Simulation summary

| crystal | system | theory | remark | polarization switching barrier [meV per formula unit] |
|---|---|---|---|---|
| polar orthorhombic (Pca21) Hf0.5Zr0.5O2 with La on 12.5% of the cation sites and Mo on 6.25% of the cation sites | stress-free, one quasi-random Hf13Zr13La4Mo2O64 cell, lowest unconstrained path found for polarization reversal in 32 formula units | DFT-PBEsol | not checked against measurements; the path passes a structure below both polar states; its saddle is one of uniform reversal | 5.2 |